{"formula": "an extra N atom in amorphous Ru80P20", "case": "in one cell, at the highest saddle of the easiest endless path, with nearby atoms Ru 1.92, Ru 1.92, Ru 1.99, Ru 2.31, Ru 2.45 Å away", "xc": "r2SCAN", "remark": "a learned potential made the glass", "imaginary vibrational frequency of N in the fixed host (lowest of three modes) [cm⁻¹]": 253, "vibrational frequency of N in the fixed host (middle of three modes) [cm⁻¹]": 603, "vibrational frequency of N in the fixed host (highest of three modes) [cm⁻¹]": 646}